First-principles data

Within DFT (r2SCAN), IrRhZrY (P4mm) is found to have an average net Bader charge per Y atom of 1.64 e, an average net Bader charge per Zr atom of 1.72 e, an average net Bader charge per Rh atom of -1.56 e and an average net Bader charge per Ir atom of -1.80 e.
Ga2CuNi2 (P4/mbm) was studied in DFT (r2SCAN), where its volume per atom equals 12.4 Å³ per atom.
Within DFT (r2SCAN), PdRhLa2As2O2 (P-4m2) is found to have a R(450 nm) of 33 %, a R(550 nm) of 34 %, a R(633 nm) of 27 % and a R(650 nm) of 26 %.
CuBi2BaS4 (Cmcm) was studied in r2SCAN+rVV10, where its daylight transmittance of a 10 nm film equals 31 %, its width of the hyperbolic frequency range equals 0.41 eV and its average interband dielectric loss factor ε″ over the 800–2500 nm band equals 3.8.
Within DFT (r2SCAN), Au3Mg (Cmcm) is found to have a g(EF) of 0.24 per eV per atom.
Within DFT (r2SCAN), PtIrB (P2_1/m) is found to have a ΔEf of -0.23 eV/atom.
Within DFT (r2SCAN), AlCaB14 (Imma) is found to have an electron occupation of the 3p subshell per aluminum atom of 1.3, an occupied Al 3p band centre relative to EF of -9.53 eV, an electron occupation of the 2p subshell per boron atom of 2.4 and an occupied B 2p band centre relative to EF of -6.73 eV.
Within DFT (r2SCAN), AgBa5 (P4/mmm) is found to have an average Bader volume per Ba atom of 56.6 Å^3 and an average Bader volume per Ag atom of 46.2 Å^3.